Calculated properties

crystal  symmetry  functional  abs. cross section per particle volume (small sphere in water, 400–700 nm) [μm²/μm³]  abs. cross section per particle volume (small sphere in water, 700–1350 nm) [μm²/μm³]
hafnium nitride (Hf5N4)  #166  DFT-r2SCAN  29  3.6